First-principles data

Crystal; System; Method; Shortest nonbonded F···Sn distance between adsorbate F and surface Sn [Å]; Largest C-F bond length change, adsorbed minus free molecule [Å]; Largest C-H bond length change, adsorbed minus free molecule [Å]
CHF3* on rutile SnO2(110) fluorinated with 4.7 on-top and 4.7 bridging F per nm²; associative (non-dissociative) adsorption at 0.78 nm⁻²; r²SCAN+rVV10; 3.32; 0.015; -0.003